ωB97M-V//ωB97X-D3(BJ) gives the gas-phase dissociation Hf(OEt)3⁻ → Hf(OEt)2 + OEt⁻ (remark: not checked against measurements) an energy of dissociation at 0 K of 3.50 eV.
LAK on r2SCAN geometries gives an In atom (neighbours O at 2.09, 2.21, 2.25, 2.33 and 2.35 Å; nearest metal Ga at 3.15 Å; 2.07 Å from the defect) with the most spin in its sphere at an O vacancy (charge +1; the missing O was bonded to 3 In; nearest metals In at 2.0 Å, In at 2.1 Å, In at 2.5 Å, Ga at 3.4 Å and In at 3.4 Å) in non-crystalline In-Ga oxide of metal composition In:Ga = 1:1 (remark: a learned potential made the glass; this form is never the stable one in HSE06) a local s spin magnetization inside the PAW sphere of 0.137 electrons, a l = 1 projected spin population in the atom's PAW augmentation sphere of 0.089 electrons and a net spin of d character in the atom's projector augmented-wave sphere of 0.001 electrons.